Simulation summary

formula	symmetry	theory	result
3R-TaS2	-	optB88-vdW	interlayer slip barrier per unit area 1.32 meV/Å²; interlayer slip barrier (harder-to-shear interface if there are two) 1.32 meV/Å²
NbCoAl	Pnma	r2SCAN	net magnetization 0.00 μB/atom
Ca3MnN3	R-3c	r2SCAN	formation energy from the elements -0.91 eV per atom
VSe5	No. 63	r2SCAN+rVV10	formation energy from the elements -0.42 eV per atom